Calculations on KAlCr2O8 (P-3m1) with DFT-r2SCAN yield an Eg (r2SCAN, no SOC) of 2.58 eV.
Calculations on MgAuIn (F-43m) with DFT-r2SCAN yield a bulk modulus B of 74 GPa.
Calculations on UReC2 (Pnma) with DFT-r2SCAN yield an elastic modulus c11 of 457 GPa, an elastic modulus c12 of 156 GPa, an elastic modulus c13 of 233 GPa, an elastic modulus c22 of 405 GPa, an elastic modulus c23 of 193 GPa and an elastic modulus c33 of 507 GPa.
With DFT-r2SCAN, we obtain for LaIr2Si (#63) an average interband ε₂ between 800 and 2500 nm of 26.
With r2SCAN+U, we obtain for LiMnFeF6 (#150) a ΔEf of -2.90 eV/atom.
With r2SCAN+U, we obtain for Sr3Fe2Ge3O12 (#230) a Vzz at the Ge nucleus of -3.04 ×10²¹ V/m², a ηQ(Ge) of 0.01, a Ge quadrupolar coupling magnitude of 14.4 MHz, a highest pure quadrupole resonance frequency of germanium of 2.40 MHz, a Vzz at the O nucleus of 10.6 ×10²¹ V/m² and a ηQ(O) of 0.32.
Calculations on CaYGaGe (Amm2) with DFT-r2SCAN yield a m(Y) of 0.06 Bohr magnetons.
Calculations on Ba(NO2)2·H2O (#170) with DFT-r2SCAN yield a nearest-neighbour bond length d(H–O) of 0.97 Å, a nearest-neighbour bond length d(N–O) of 1.25 Å and a nearest-neighbour bond length d(Ba–O) of 2.77 Å.
Calculations on LaBi5O9 (Cm) with r2SCAN+rVV10 yield a volumetric mass density of 8.96 g/cm³.
With DFT-r2SCAN, we obtain for Ta3VW (#12) a Ta 5d contribution to N(EF) in states per eV per Ta atom of 0.62, a V 3d contribution to N(EF) in states per eV per V atom of 1.00 and a W 5d contribution to N(EF) in states per eV per W atom of 0.49.
Calculations on ZrO2 (#62) with r2SCAN shifted to the HSE06 gap yield an energy at which direct absorption first reaches 1 per micrometre of 5.54 eV, a calculated absorption onset energy minus bandgap of 0.42 eV, an energy at which direct absorption first reaches 10 per micrometre of 6.10 eV, a direct-transition absorption coefficient α(589 nm) of 0.00 per μm and a photovoltaic efficiency limit of a 0.5 μm film from direct optical transitions of 0.0 %.
With r2SCAN+U, we obtain for Ba4LuMn3O12 (#166) a Ba 5d contribution to N(EF) in states per eV per Ba atom of 0.050, a Lu 5d contribution to N(EF) in states per eV per Lu atom of 0.037, a Lu 4f contribution to N(EF) in states per eV per Lu atom of 0.25, a Mn 3d contribution to N(EF) in states per eV per Mn atom of 0.47 and an O 2p contribution to N(EF) in states per eV per O atom of 0.68.